In6Ga2As5Sb3 in Pm, Te substituting for Sb (next to 1 Ga and 3 In), 1 in 6 by AM05 (remark: doubtful: it includes the strain energy of another functional's geometry) => substitution energy -0.2 eV
tetragonal Pb2AlTi5 in I4/mcm by HISS => DOS near E_F (about ±0.4 eV) 0.647 states/eV per atom
La4AgZn3 in P4/mmm, Mg substituting for Ag, 1 in 4 by PET-MAD-S 1.6 (machine-learned potential) => substitution energy 0.4 eV
Ti3Co5Al2 in P4/mmm by r2SCAN (remark: doubtful) => Hill shear modulus 105.1 GPa, Young's modulus E in the Hill approximation 262.0 GPa, elastic constant C11 294.8 GPa, elastic constant C12 115.5 GPa, elastic constant C13 105.0 GPa, elastic constant C33 306.2 GPa
K2Te3 in Pnma, Na substituting for K, 1 in 24 by LDA => theoretical largest eigenvalue gap in the neighborhood of the Fermi level 0.489 eV, theoretical E_LUMO − E_HOMO 0.489 eV
B-Ta2O5, Ta-site Ag (Ag_Ta), 1/8 substitution by HSE06 => substitution energy 14.9 eV
Ta2BP in P63/mmc, (11-20) surface, 5.0 Å film by HSE06 => DOS near E_F (about ±0.2 eV) 0.289 states/eV per atom
tetragonal AgZr2Se4 in I41/amd by HISS => DOS near E_F (about ±0.4 eV) 0.363 states/eV per atom
LiNbO3-type ZnGeO3 in R3c, Ge-site Sn (Sn_Ge), 1/8 substitution by GW (G₀W₀@HSE06) => theoretical largest eigenvalue gap in the neighborhood of the Fermi level 4.326 eV, theoretical E_LUMO − E_HOMO 4.326 eV
triclinic Zn2Ba2PSbO in P1 by LDA => directional harmonic mean hole mass ⟨1/m_h*⟩⁻¹ 0.235 m₀
monoclinic Ru5Cr in Cm, neutral antisite Cr on the Ru sublattice (Cr_Ru) (site 1 of 5), 36-atom supercell by PBEsol => DOS near E_F (about ±0.4 eV) 0.926 states/eV per atom
tetragonal Ag8Cr(001) surface in I4/mmm, 4.1 Å thin film by HSE06 (remark: doubtful) => E_vac − E_F 4.2 eV
tetragonal InNi6Ta in P4/mmm, neutral Ni-site vacancy (V_Ni) (next to 4 In and 8 Ni), 32-atom supercell by r2SCAN (remark: doubtful: the average over energy may be far from the value at the Fermi level itself, and can even change the other way) => DOS near E_F (about ±0.4 eV) 0.443 states/eV per atom
tetragonal Ag2RuSc3 in P4/mmm, neutral Ru-site vacancy (V_Ru), 24-atom supercell by SG4 => DOS near E_F (about ±0.4 eV) 0.836 states/eV per atom
hexagonal Ga5BN6 in P-62m by HSE06 => theoretical bandgap 3.1 eV
Zr6BiSb in Pm-3, As substituting for Bi, 1 in 4 by r2SCAN => length of lattice vector a 5.623 Å, average distance from the impurity site to the 12 nearest atoms 3.048 Å, atomic volume change ΔΩ/Ω_0 -1.447 %